First-principles data

TiMoSi4 (space group F222) by PBE -> average DOS within approximately ±0.2 eV of the Fermi level 0.361 states/eV per atom
Cd2HgS3 (space group P3m1) by PBEsol -> lattice parameter a 4.133 Å, length of lattice vector c 20.23 Å, ρ_calc 5.789 g/cm^3, ⟨dNN⟩ 2.527 Å